Task: estimate the SCAN+rVV10 result for the (010) surface of TaVWSi6 (Fmm2) (15.8 Å film).
Answer: DOS near EF (about ±0.2 eV) 0.427 states/eV per atom

Q: What does DFT (r2SCAN) give for the (010) surface of Sc7Ge2Te2 (Imm2) (20.6 Å film)?
A: The DOS near EF (about ±0.2 eV) is 0.922 states/eV per atom.